Calculated properties

TiTaNb2N4 (P4mm), (110) surface, 8.6 Å film; PET-OMat-S (machine-learned potential); surface energy σ: 1.04 J/m^2
In2AsSb (Pm), Si substituting for Sb (site 3 of 3), 1 in 6; SevenNet-0 (machine-learned potential); substitution energy: 0.74 eV
Cl1 Gd1 O3 Se1 (Pnma, no. 62); DFT (r2SCAN); formation enthalpy: -2.18 eV atom⁻¹
FeCo2 (C2/m), (110) surface, 6.8 Å film; hybrid DFT (HSE06) (remark: doubtful: it includes the strain energy of another functional's geometry); surface energy σ: 3.47 J/m^2
Ge7 S1 Se3 Te3 (Cm, no. 8); DFT (LDA); calculated largest energy gap near the Fermi level: 0.391 eV; calculated energy gap between occupied and unoccupied states: 0.391 eV
As1 At3 P2 Sr6 (C2/m, no. 12); BEEF-vdW; mean atomic volume: 37.7 Å3/atom
Ca3 Co1 O6 Rh1 (R-3c, no. 167), Ca_Co^{×} center, 44-site supercell, all Δμ = 0 relative to the elemental phases; r2SCAN+rVV10 (remark: doubtful: it includes the strain energy of another functional's geometry); defect formation enthalpy ΔHf: -4.14 eV
Ir3 Y5 (P63/mcm, no. 193), Hf_Y center (14-fold site), sublattice concentration 1/20; hybrid DFT (HSE06); substitution energy: -0.04 eV
BaCoP2O7 (P-1), Sb substituting for P (site 2 of 2), 1 in 8; DFT-PBEsol; cell spin magnetic moment: 12 μB; largest local spin magnetic moment μ_spin: 2.503 μB
Ga3 In1 Se4 (P2/m, no. 10); r2SCAN-L; hole effective mass (harmonic mean over directions): 0.337 m_0
Al1 Ga2 Ta1(100) surface (I4/mmm, no. 139), 7.6 Å thick; hybrid DFT (HSE06); E_vac − EF: 4.33 eV
As1 Cd1 P1 Sr2(100) surface (Cmc21, no. 36), 8.7 Å thick; hybrid DFT (HSE06); surface energy σ: 0.90 J/m^2
Ir1 La1 Mg1 Si2(100) surface (I-4m2, no. 119), 6.2 Å thick; optB86b-vdW; E_vac − EF: 3.86 eV
Bi2 O5 Sr2 (P21/m, no. 11), Zn_Bi center (site 2 of 2), sublattice concentration 1/8; optB88-vdW; cell spin magnetic moment: 0.999 μB; largest local spin magnetic moment μ_spin: 0.391 μB
Ru5 Y1 Zr4 (P4/mmm, no. 123); hybrid DFT (HSE06); density of electronic states g(E) within roughly 0.2 eV on either side of the Fermi level: 0.211 states/eV per atom
Co2 Mg3 Y4 (P2/m, no. 10); hybrid DFT (HSE06); formation enthalpy: -0.04 eV atom⁻¹